Calculated properties

InSe, ultrathin sheet; optB86b-vdW; computed electronic band gap 1.6 eV
orthorhombic MoWHf2Si4 (Pmm2, no. 25); PBEsol; calculated density 9.853 g/cm³; mean nearest-neighbor separation 2.631 Å; lattice parameter a 3.151 Å; lattice parameter b 8.159 Å; cell length c 4.910 Å; average bond length from Hf to its 12 closest atoms 2.867 Å
MoNbSe$_2$S$_2$ (P$\bar{6}$m2), 2 + 2 superlattice; GFN1-xTB (tight binding); density of states within about 0.4 eV of the Fermi energy 0.581 states/eV per atom; maximum zone-centre vibrational frequency of the computational cell 340.2 cm-1
In$_2$CuAgS$_4$ (I$\bar{4}$); HSE06; computed electronic band gap 1.2 eV